Relaxed structures from a DFT study of these cases:
- an N vacancy with added H near the interface of SiO2 on the polar faces of Al0.25Ga0.75N
- an N vacancy near the interface of SiO2 on the polar faces of Al0.25Ga0.75N

They can include metastable forms and reference structures, such as a clean host or a free molecule. Learned potentials proposed many of the starting structures, and made any amorphous part.

A periodic cell (Al20Ga59H7N74O73Si33, charge +1, net moment 1 μB), relaxed in HSE06:
266
Lattice="11.4786 0 0 -0.4415 11.4701 0 0.8757 -0.6175 24.9292" pbc="T T T"
N 2.282 8.81 0.446
N 8.471 7.154 0.5
N 4.596 11.031 0.59
N 9.377 4.131 0.682
N 6.218 4.862 0.744
N 3.275 5.686 0.711
N 0.139 6.417 0.696
N 5.401 7.898 0.685
N 1.009 3.363 0.849
N 10.731 9.53 0.842
N 1.855 0.384 0.87
N 10.345 1.112 0.938
N 7.195 1.874 0.872
N 7.75 10.29 0.85
N 4.106 2.662 0.957
Ga 8.003 5.378 1.244
Ga 10.27 7.68 1.223
Ga 4.071 9.265 1.206
Ga 6.763 0.055 1.345
Ga 3.717 0.816 1.308
Ga 11.129 4.669 1.325
Ga 1.9 7 1.251
Ga 7.19 8.481 1.302
Al 1.028 10.033 1.268
Ga 8.98 2.367 1.399
Ga 2.762 3.944 1.415
Al 4.995 6.14 1.369
Al 9.46 10.826 1.418
Al 0.567 1.626 1.456
Ga 5.881 3.14 1.495
N 7.998 5.41 3.236
N 1.941 6.971 3.245
N 10.24 7.681 3.203
N 7.123 8.447 3.25
N 4.074 9.188 3.213
N 1.069 9.945 3.193
N 6.736 0.055 3.299
N 3.693 0.819 3.286
N 0.595 1.61 3.322
N 8.933 2.373 3.344
N 11.135 4.653 3.275
N 4.973 6.178 3.274
N 9.408 10.759 3.296
N 5.873 3.169 3.41
N 2.777 3.96 3.353
Al 5.388 7.947 3.848
Ga 10.744 9.463 3.831
Ga 1.916 0.29 3.857
Ga 10.284 1.091 3.899
Ga 4.088 2.62 3.936
Ga 1 3.406 3.929
Ga 9.357 4.175 3.909
Al 6.284 4.935 3.913
Al 3.229 5.708 3.896
Ga 0.133 6.442 3.852
Ga 8.475 7.183 3.87
Al 2.35 8.715 3.859
Ga 7.622 10.237 3.888
Ga 4.537 10.98 3.9
Ga 7.171 1.839 3.957
N 1.896 0.295 5.815
N 10.266 1.078 5.839
N 6.281 4.919 5.817
N 3.193 5.702 5.807
N 0.145 6.405 5.832
N 8.472 7.199 5.824
N 5.371 7.976 5.765
N 2.361 8.685 5.793
N 10.722 9.466 5.784
N 7.571 10.266 5.849
N 7.142 1.798 5.9
N 4.076 2.604 5.885
N 0.963 3.409 5.865
N 9.399 4.172 5.861
N 4.551 10.96 5.876
Ga 0.564 1.588 6.419
Ga 8.93 2.361 6.436
Al 11.141 4.651 6.429
Al 1.885 6.926 6.396
Ga 10.253 7.688 6.408
Al 4.097 9.201 6.415
Ga 1.007 9.974 6.4
Ga 9.376 10.744 6.394
Al 6.719 0.043 6.451
Ga 3.66 0.798 6.451
Ga 5.851 3.138 6.497
Ga 2.747 3.907 6.455
Ga 8.036 5.419 6.493
Ga 4.968 6.197 6.48
Ga 7.131 8.463 6.462
N 11.135 4.614 8.319
N 1.887 6.894 8.309
N 4.124 9.172 8.344
N 9.363 10.733 8.332
N 6.696 0.057 8.36
N 3.627 0.82 8.431
N 0.585 1.544 8.362
N 8.911 2.344 8.366
N 2.782 3.848 8.409
N 10.211 7.699 8.355
N 7.081 8.435 8.432
N 0.998 10.017 8.373
N 5.817 3.165 8.479
N 7.985 5.394 8.451
N 5.013 6.188 8.481
Al 1.875 0.312 8.923
Ga 10.251 1.061 8.911
Ga 0.064 6.412 8.9
Ga 2.328 8.692 8.865
Ga 4.515 10.972 8.944
Ga 7.16 1.83 9.027
Al 4.075 2.598 8.984
Ga 0.986 3.344 9.005
Ga 9.365 4.125 8.998
Ga 3.236 5.624 9.024
Ga 10.673 9.47 8.957
Ga 7.59 10.239 8.964
Al 6.279 4.91 9.119
Ga 8.453 7.188 9.069
Al 5.378 7.946 9.113
N 1.829 0.289 10.831
N 10.228 1.084 10.819
N 11.572 6.445 10.822
N 2.284 8.641 10.828
N 4.068 2.583 10.857
N 9.386 4.077 10.92
N 7.625 10.254 10.874
N 7.208 1.823 11.002
N 0.954 3.259 10.959
N 3.158 5.667 11.022
N 8.463 7.2 11.017
N 10.683 9.496 10.951
O 4.434 10.859 10.953
N 6.28 4.899 11.1
N 5.296 8.018 11.085
Al 1.812 6.891 11.163
Ga 0.993 9.966 11.254
Ga 9.374 10.798 11.448
Ga 3.536 0.826 11.539
Al 0.474 1.491 11.468
Al 8.991 2.345 11.517
Ga 5.82 3.061 11.501
Ga 11.161 4.634 11.505
Ga 7.153 8.502 11.629
Ga 2.703 3.826 11.66
Ga 8.136 5.382 11.682
Ga 10.255 7.68 11.689
Al 3.898 9.204 11.656
Ga 6.916 0.079 11.818
Ga 4.927 6.183 11.807
O 11.68 0.911 13.086
H 4.666 1.618 13.136
O 9.289 2.153 13.215
H 2.773 3.737 13.187
O 11.42 5.168 13.218
H 10.475 7.862 13.2
O 3.001 9.419 13.176
O 5.44 2.205 13.32
O 8.753 5.356 13.384
O 7.333 8.987 13.402
O 4.955 6.158 13.64
O 9.002 11.086 13.618
Si 7.378 10.532 13.821
Si 10.297 1.102 13.896
Si 10.146 5.297 14.189
Si 3.186 9.383 14.803
Si 5.385 2.599 14.953
O 6.563 3.683 14.953
O 4.204 10.624 15.01
Si 4.325 6.452 15.098
O 3.865 3.008 15.176
O 10.236 4.039 15.198
O 10.227 6.593 15.198
O 3.834 7.979 15.171
O 3.017 5.47 15.29
O 6.824 10.8 15.309
O 10.719 1.507 15.401
O 1.256 3.344 15.627
Si 2.733 3.971 15.842
O 1.894 9.537 15.779
Si 5.816 -0.268 15.944
O 5.743 1.344 15.868
Si 11.177 2.99 15.952
O 7.968 5.634 16.057
Si 7.367 4.143 16.28
O 5.31 6.358 16.405
Si 9.14 6.741 16.371
O 8.746 8.319 16.541
O 10.978 9.747 16.702
O 8.366 2.995 16.795
Si 1.034 9.433 17.165
O 3.045 3.947 17.398
O 6.222 4.2 17.432
Si 9.535 9.459 17.398
O 5.12 10.65 17.417
O 10.833 3.05 17.543
O 8.606 10.769 17.667
Si 5.786 5.71 17.83
O 9.672 6.3 17.833
O 1.12 7.985 17.938
Si 9.308 2.972 18.125
O 1.546 10.572 18.221
O 7.103 6.295 18.616
Si 3.23 4.688 18.802
O 4.533 5.657 18.831
O 9.109 1.61 18.941
O 9.928 8.957 18.887
Si 5.509 -0.38 18.984
Si 8.58 0.095 19.032
O 1.941 5.625 19.032
Si 8.636 5.82 18.99
O 4.564 0.931 19.133
O 8.849 4.209 19.075
O 7.008 0.091 19.289
Si 1.473 7.145 19.307
Si 1.781 -0.331 19.74
O 3.465 3.463 19.806
O 4.587 9.783 19.828
O 2.154 1.229 19.918
O 2.712 7.912 19.991
Si 3.637 1.888 20.079
Si 10.051 9.867 20.226
O 11.297 10.877 20.176
O 11.705 6.956 20.344
O 8.762 10.815 20.323
O 9.06 6.508 20.372
Si 3.374 9.179 20.734
O 2.271 10.358 20.801
Si 10.319 7.167 21.14
O 10.157 8.759 21.374
O 4.346 1.903 21.522
O 5.784 -0.254 22.103
O 3.672 8.695 22.263
Si 5.234 1.152 22.616
O 10.188 6.493 22.642
O 5.36 4.196 23.213
O 1.594 7.278 23.224
O 6.156 8.615 23.17
O 11.48 4.241 23.29
O 2.755 4.677 23.336
O 6.419 1.93 23.404
O 10.179 1.896 23.384
O 8.777 4.099 23.38
O 7.41 6.241 23.395
O 1.529 0.85 23.514
O 4.672 6.598 23.541
Si 2.71 8.363 23.547
Ga 6.003 10.35 23.53
O 8.186 -0.582 23.587
O 8.725 8.313 23.563
O 4.108 0.629 23.739
Ga 7.014 3.707 23.722
Ga 1.19 5.545 23.667
Si 8.964 6.732 23.688
O 1.988 9.833 23.683
O 10.318 10.331 23.667
Si 10.198 3.441 23.793
Si 4.201 5.059 23.835
Si 6.15 7.209 23.835
Ga 11.261 0.577 23.885
Si 2.698 -0.084 24.039
Si 8.842 9.834 24.013
H 8.029 1.227 24.777
H 1.912 2.721 24.754
H 11.553 9.013 24.752
H 5.085 2.083 24.875

A periodic cell (Al20Ga59H7N74O73Si33), relaxed in HSE06:
266
Lattice="11.4786 0 0 -0.4415 11.4701 0 0.8757 -0.6175 24.9292" pbc="T T T"
N 2.283 8.85 0.433
N 8.472 7.196 0.507
N 4.601 11.073 0.576
N 9.378 4.176 0.673
N 6.22 4.912 0.726
N 3.275 5.734 0.704
N 0.137 6.46 0.694
N 5.406 7.945 0.675
N 7.2 1.922 0.85
N 1.008 3.412 0.832
N 10.734 9.575 0.827
N 7.763 10.333 0.837
N 1.856 0.43 0.856
N 10.349 1.15 0.913
N 4.107 2.715 0.935
Ga 8.004 5.42 1.248
Ga 1.898 7.045 1.248
Ga 10.273 7.727 1.228
Ga 4.073 9.309 1.197
Ga 6.772 0.103 1.327
Ga 3.722 0.866 1.288
Ga 11.128 4.715 1.326
Ga 7.195 8.526 1.3
Al 1.029 10.077 1.257
Al 0.566 1.676 1.437
Ga 8.988 2.411 1.383
Ga 2.76 3.994 1.405
Al 4.997 6.187 1.362
Al 9.469 10.871 1.414
Ga 5.884 3.191 1.473
N 8.005 5.466 3.235
N 1.945 7.031 3.236
N 10.246 7.737 3.204
N 7.13 8.498 3.239
N 4.08 9.242 3.198
N 1.072 9.997 3.173
N 6.748 0.113 3.277
N 3.696 0.881 3.263
N 0.594 1.674 3.299
N 8.947 2.432 3.323
N 2.776 4.026 3.336
N 11.141 4.712 3.272
N 4.979 6.235 3.263
N 9.422 10.815 3.285
N 5.882 3.234 3.38
Ga 1.91 0.346 3.828
Al 5.395 8.004 3.846
Ga 10.752 9.518 3.839
Ga 10.29 1.149 3.899
Ga 7.182 1.908 3.929
Ga 4.096 2.693 3.907
Ga 1.005 3.464 3.928
Ga 9.365 4.23 3.914
Al 6.289 4.995 3.913
Al 3.234 5.771 3.896
Ga 0.14 6.5 3.859
Ga 8.482 7.238 3.878
Al 2.354 8.775 3.853
Ga 7.635 10.288 3.87
Ga 4.544 11.04 3.875
N 1.877 0.355 5.769
N 10.27 1.14 5.834
N 4.087 2.7 5.839
N 6.288 4.989 5.813
N 3.201 5.78 5.802
N 0.16 6.472 5.833
N 8.482 7.261 5.829
N 5.382 8.041 5.757
N 2.369 8.758 5.779
N 10.733 9.527 5.789
N 7.592 10.317 5.814
N 4.56 11.035 5.842
N 7.159 1.881 5.856
N 0.97 3.474 5.862
N 9.412 4.238 5.862
Al 6.756 0.12 6.384
Ga 3.639 0.896 6.362
Ga 0.568 1.652 6.421
Ga 8.936 2.425 6.445
Al 11.153 4.722 6.443
Al 1.899 7.005 6.409
Ga 10.265 7.748 6.425
Al 4.107 9.271 6.399
Ga 1.019 10.043 6.409
Ga 9.381 10.804 6.402
Ga 5.864 3.202 6.491
Ga 2.757 3.986 6.455
Ga 8.042 5.481 6.505
Ga 4.977 6.267 6.499
Ga 7.138 8.53 6.476
N 6.767 0.146 8.246
N 3.583 0.953 8.282
N 11.154 4.698 8.331
N 1.909 6.997 8.316
N 4.145 9.271 8.321
N 9.365 10.794 8.336
N 0.592 1.612 8.362
N 8.924 2.41 8.368
N 2.793 3.945 8.404
N 10.229 7.759 8.368
N 7.089 8.504 8.443
N 1.014 10.097 8.385
N 5.832 3.226 8.462
N 7.991 5.454 8.459
N 5.023 6.269 8.497
Ga 4.533 11.134 8.727
Al 1.907 0.401 8.913
Ga 10.261 1.123 8.92
Ga 0.102 6.494 8.939
Ga 2.369 8.79 8.907
Al 4.081 2.675 8.953
Ga 1.002 3.416 9.007
Ga 9.379 4.187 9.007
Ga 10.679 9.539 8.964
Ga 7.573 10.323 8.988
Ga 7.17 1.875 9.054
Al 6.281 4.964 9.143
Ga 3.24 5.719 9.054
Ga 8.462 7.25 9.084
Al 5.377 8.04 9.148
H 5.05 0.128 10.219
N 10.284 1.125 10.822
N 4.076 2.619 10.826
N 1.969 0.368 10.856
N 9.411 4.12 10.923
N 0.145 6.525 10.863
N 2.338 8.76 10.868
N 7.576 10.336 10.898
N 7.236 1.848 11.015
N 0.977 3.319 10.953
N 3.169 5.74 11.046
N 8.483 7.242 11.026
N 10.692 9.568 10.951
N 6.281 4.933 11.118
N 5.295 8.081 11.124
Ga 1.004 10.057 11.224
Al 1.857 7.004 11.276
Ga 3.804 0.809 11.358
Ga 9.341 10.851 11.445
Al 0.54 1.543 11.473
Al 9.014 2.371 11.523
Ga 11.185 4.692 11.506
Ga 5.83 3.069 11.588
Ga 2.734 3.863 11.65
Ga 7.163 8.564 11.626
Ga 8.14 5.414 11.686
Ga 10.271 7.745 11.708
Ga 4.948 6.229 11.838
Al 3.902 9.179 11.943
Ga 6.835 0.172 12.042
O 4.394 10.9 12.11
O 11.747 0.934 13.08
O 5.424 2.075 13.128
O 9.343 2.135 13.211
H 2.807 3.786 13.172
O 11.397 5.17 13.237
H 10.477 7.909 13.223
O 8.723 5.288 13.397
O 2.898 8.825 13.362
O 7.429 8.982 13.392
O 9.087 11.06 13.642
O 4.949 6.265 13.681
Si 10.349 1.077 13.883
Si 7.448 10.519 13.858
Si 10.116 5.235 14.203
Si 5.325 2.383 14.71
O 6.454 3.523 14.976
Si 3.127 9.083 14.952
O 4.196 10.294 14.999
O 3.808 2.784 15.075
O 10.249 3.972 15.205
Si 4.338 6.316 15.175
O 10.156 6.519 15.224
O 3.075 5.276 15.251
O 10.737 1.436 15.406
O 6.84 10.627 15.354
O 3.744 7.757 15.574
O 5.672 1.131 15.653
O 1.256 3.245 15.65
Si 2.773 3.785 15.801
O 1.807 9.42 15.834
Si 5.338 11.018 15.872
Si 11.178 2.916 15.962
O 7.941 5.435 16.088
Si 7.293 3.945 16.283
O 5.375 6.124 16.426
Si 9.063 6.588 16.396
O 8.629 8.156 16.593
O 10.866 9.611 16.703
O 8.346 2.825 16.774
Si 0.922 9.343 17.19
O 3.115 3.794 17.361
Si 9.429 9.314 17.407
O 5.055 10.592 17.391
O 10.812 2.951 17.55
O 6.24 4.004 17.523
O 8.504 10.625 17.679
O 9.644 6.165 17.849
Si 5.798 5.519 17.877
O 1.04 7.921 17.995
Si 9.283 2.831 18.108
O 1.408 10.523 18.215
O 7.094 6.136 18.677
Si 3.196 4.574 18.752
Si 5.433 -0.425 18.942
O 9.104 1.466 18.931
O 1.913 5.537 18.924
O 4.52 5.509 18.852
O 9.855 8.84 18.898
Si 8.499 -0.02 19.028
Si 8.632 5.665 19.014
O 4.473 0.874 19.1
O 8.834 4.054 19.082
O 6.927 0.05 19.276
Si 1.461 7.039 19.304
Si 1.672 -0.422 19.746
O 3.315 3.375 19.805
O 4.504 9.752 19.81
O 2.092 1.116 19.987
O 2.73 7.771 19.983
Si 3.562 1.813 20.074
Si 9.969 9.77 20.222
O 11.179 10.827 20.176
O 8.647 10.675 20.326
O 9.087 6.351 20.394
O 11.726 6.833 20.383
Si 3.317 9.091 20.702
O 2.137 10.189 20.765
Si 10.323 7.07 21.14
O 10.142 8.661 21.359
O 4.338 1.884 21.484
O 5.779 -0.244 22.098
O 3.652 8.674 22.243
Si 5.238 1.171 22.591
O 10.191 6.473 22.676
O 5.345 4.21 23.214
O 1.562 7.323 23.239
O 6.161 8.643 23.15
O 11.495 4.252 23.285
O 2.75 4.73 23.331
O 10.177 1.925 23.38
O 6.426 1.96 23.363
O 8.777 4.117 23.366
O 7.416 6.27 23.396
O 1.533 0.887 23.492
O 4.688 6.624 23.53
Si 2.697 8.394 23.541
Ga 6.01 10.376 23.522
O 8.191 -0.552 23.576
O 8.734 8.342 23.56
O 10.322 10.362 23.623
O 4.114 0.673 23.729
Ga 7.012 3.74 23.704
Ga 1.177 5.582 23.667
Si 8.967 6.762 23.701
O 2.005 9.878 23.664
Si 10.199 3.471 23.786
Si 4.2 5.097 23.831
Si 6.158 7.244 23.828
Ga 11.266 0.606 23.862
Si 2.704 -0.04 24.027
Si 8.852 9.866 24
H 1.907 2.782 24.738
H 11.552 9.049 24.737
H 8.04 1.275 24.755
H 5.074 2.138 24.852

A periodic cell (Al20Ga59H7N74O73Si33), relaxed in HSE06:
266
Lattice="11.4786 0 0 -0.4415 11.4701 0 0.8757 -0.6175 24.9292" pbc="T T T"
N 2.28 8.816 0.438
N 8.47 7.162 0.498
N 4.595 11.035 0.584
N 9.374 4.136 0.674
N 6.216 4.867 0.735
N 3.273 5.691 0.705
N 0.137 6.422 0.689
N 5.401 7.903 0.68
N 1.007 3.368 0.841
N 10.731 9.537 0.835
N 7.75 10.295 0.841
N 1.851 0.387 0.861
N 10.343 1.117 0.93
N 7.193 1.879 0.862
N 4.104 2.668 0.948
Ga 8.001 5.383 1.244
Ga 10.27 7.687 1.225
Ga 4.069 9.269 1.206
Ga 6.762 0.061 1.345
Ga 3.715 0.821 1.306
Ga 11.127 4.674 1.323
Ga 1.897 7.005 1.25
Ga 7.189 8.487 1.305
Al 1.026 10.038 1.27
Ga 8.978 2.373 1.396
Ga 2.76 3.949 1.414
Al 4.993 6.144 1.367
Al 9.458 10.832 1.417
Al 0.565 1.63 1.453
Ga 5.878 3.145 1.492
N 7.995 5.416 3.23
N 1.939 6.979 3.237
N 10.239 7.688 3.198
N 7.12 8.453 3.245
N 4.071 9.194 3.205
N 1.068 9.952 3.187
N 6.733 0.062 3.29
N 3.691 0.825 3.276
N 0.593 1.617 3.314
N 8.93 2.38 3.336
N 2.774 3.967 3.346
N 11.132 4.661 3.267
N 4.971 6.184 3.267
N 9.406 10.766 3.289
N 5.87 3.176 3.401
Ga 10.743 9.47 3.835
Ga 1.916 0.298 3.863
Ga 10.282 1.099 3.9
Ga 4.085 2.625 3.939
Ga 0.997 3.414 3.93
Ga 9.354 4.181 3.91
Al 6.28 4.94 3.915
Al 3.226 5.714 3.898
Ga 0.131 6.449 3.854
Ga 8.473 7.188 3.871
Al 5.384 7.953 3.85
Al 2.348 8.723 3.862
Ga 7.619 10.245 3.89
Ga 4.534 10.988 3.902
Ga 7.167 1.847 3.958
N 1.896 0.305 5.81
N 10.262 1.087 5.832
N 6.276 4.924 5.811
N 3.188 5.71 5.8
N 0.143 6.414 5.826
N 8.47 7.204 5.818
N 5.367 7.982 5.759
N 2.359 8.695 5.786
N 10.721 9.475 5.78
N 7.568 10.272 5.841
N 7.137 1.805 5.892
N 4.07 2.61 5.876
N 0.957 3.419 5.858
N 9.396 4.181 5.855
N 4.548 10.967 5.865
Ga 0.561 1.597 6.424
Ga 8.923 2.368 6.439
Al 11.137 4.661 6.434
Al 1.884 6.937 6.401
Ga 10.251 7.696 6.413
Al 4.096 9.211 6.424
Ga 1.007 9.988 6.41
Ga 9.373 10.753 6.395
Al 6.714 0.05 6.455
Ga 3.661 0.806 6.472
Ga 5.841 3.143 6.508
Ga 2.744 3.913 6.462
Ga 8.029 5.424 6.498
Ga 4.963 6.202 6.486
Ga 7.127 8.468 6.464
N 6.696 0.061 8.347
N 11.125 4.631 8.318
N 1.884 6.911 8.305
N 4.126 9.18 8.339
N 9.36 10.743 8.322
N 3.634 0.827 8.432
N 0.579 1.558 8.355
N 8.904 2.354 8.36
N 2.772 3.86 8.402
N 7.976 5.399 8.448
N 10.209 7.708 8.352
N 7.08 8.436 8.422
N 0.997 10.035 8.373
N 5.806 3.168 8.474
N 5.008 6.189 8.474
Ga 10.245 1.072 8.914
Ga 0.067 6.427 8.909
Ga 2.332 8.711 8.87
Al 1.884 0.34 8.951
Ga 7.148 1.834 9.03
Al 4.058 2.605 9.032
Ga 0.979 3.358 9.008
Ga 9.357 4.132 9.004
Ga 3.229 5.634 9.036
Ga 10.669 9.484 8.96
Ga 7.585 10.244 8.962
Ga 4.521 10.982 8.995
Al 6.269 4.907 9.131
Ga 8.45 7.192 9.073
Al 5.376 7.947 9.114
N 1.79 0.328 10.823
N 10.195 1.097 10.815
N 11.578 6.466 10.828
N 2.291 8.686 10.83
N 4.027 2.645 10.872
N 9.372 4.081 10.923
N 10.672 9.506 10.944
N 7.63 10.24 10.861
O 4.607 10.769 10.93
N 7.179 1.812 10.988
N 0.932 3.282 10.95
N 3.149 5.705 11.022
N 8.47 7.195 11.015
N 6.28 4.896 11.104
N 5.311 7.982 11.074
Al 1.816 6.935 11.18
Ga 0.981 10.011 11.217
Al 0.445 1.511 11.449
Al 8.947 2.342 11.516
Ga 5.778 3.047 11.504
Ga 11.151 4.647 11.501
Ga 9.355 10.808 11.451
Ga 7.154 8.497 11.619
Ga 2.699 3.848 11.656
Ga 8.122 5.381 11.687
Ga 10.254 7.697 11.686
Al 3.943 9.202 11.653
Ga 6.811 0.027 11.753
Ga 4.928 6.177 11.809
Ga 3.392 0.878 11.922
O 11.653 0.952 13.076
H 4.755 1.54 13.117
O 9.256 2.179 13.218
H 2.674 3.843 13.19
O 11.392 5.177 13.219
H 10.465 7.877 13.199
O 3.101 9.251 13.211
O 5.511 2.209 13.319
O 8.725 5.356 13.4
O 7.329 8.992 13.389
O 8.98 11.105 13.582
O 4.946 6.171 13.653
Si 7.338 10.554 13.767
Si 10.267 1.121 13.878
Si 10.124 5.296 14.191
Si 3.226 9.319 14.829
Si 5.389 2.589 14.929
O 6.55 3.691 15.003
O 4.191 10.594 15.048
O 3.868 3.009 15.149
Si 4.347 6.429 15.126
O 10.234 4.045 15.212
O 10.213 6.59 15.206
O 3.02 5.469 15.312
O 3.892 7.956 15.315
O 6.822 10.814 15.278
O 10.698 1.507 15.392
O 1.258 3.335 15.625
Si 2.74 3.957 15.826
O 1.889 9.477 15.759
Si 5.821 -0.272 15.933
O 5.723 1.339 15.868
Si 11.177 2.981 15.942
O 7.982 5.601 16.107
Si 7.373 4.11 16.321
O 5.35 6.272 16.418
Si 9.141 6.724 16.39
O 8.732 8.3 16.564
O 10.976 9.72 16.704
O 8.381 2.957 16.811
Si 1.038 9.401 17.145
O 3.058 3.921 17.388
Si 9.533 9.441 17.403
O 5.172 10.648 17.42
O 10.851 3.03 17.542
O 6.265 4.156 17.512
O 8.613 10.757 17.682
Si 5.81 5.67 17.861
O 9.69 6.298 17.853
O 1.118 7.962 17.941
Si 9.332 2.95 18.132
O 1.558 10.546 18.197
O 7.118 6.277 18.653
Si 3.237 4.666 18.788
O 4.54 5.636 18.843
O 9.928 8.937 18.892
Si 5.534 -0.39 18.981
Si 8.596 0.083 19.048
O 9.136 1.595 18.963
O 1.949 5.604 19.023
Si 8.656 5.803 19.004
O 4.58 0.915 19.128
O 8.88 4.193 19.082
O 7.026 0.085 19.32
Si 1.486 7.124 19.303
Si 1.793 -0.353 19.711
O 3.466 3.444 19.798
O 4.603 9.77 19.823
O 2.164 1.208 19.892
O 2.729 7.892 19.982
Si 3.644 1.87 20.064
Si 10.067 9.851 20.224
O 11.31 10.863 20.154
O 8.779 10.798 20.338
O 9.082 6.487 20.39
O 11.727 6.932 20.354
Si 3.387 9.165 20.722
O 2.28 10.339 20.778
Si 10.342 7.154 21.147
O 10.191 8.747 21.375
O 4.343 1.892 21.512
O 5.777 -0.262 22.106
O 3.675 8.688 22.255
Si 5.233 1.15 22.609
O 10.204 6.494 22.657
O 5.355 4.192 23.21
O 1.592 7.284 23.218
O 6.161 8.615 23.163
O 11.483 4.24 23.283
O 2.754 4.687 23.328
O 6.421 1.93 23.389
O 10.181 1.9 23.374
O 8.775 4.094 23.367
O 7.417 6.246 23.392
O 1.528 0.855 23.502
O 4.68 6.597 23.533
O 8.731 8.321 23.549
Si 2.709 8.369 23.541
Ga 6.003 10.349 23.533
O 8.185 -0.578 23.577
O 4.105 0.638 23.735
Ga 7.013 3.707 23.718
Ga 1.186 5.551 23.665
Si 8.97 6.742 23.69
O 1.992 9.842 23.663
O 10.318 10.338 23.654
Si 10.197 3.443 23.787
Si 4.201 5.063 23.831
Si 6.155 7.212 23.832
Ga 11.262 0.582 23.881
Si 2.697 -0.078 24.032
Si 8.843 9.84 24.006
H 1.91 2.727 24.747
H 11.553 9.019 24.746
H 8.028 1.231 24.768
H 5.079 2.088 24.866
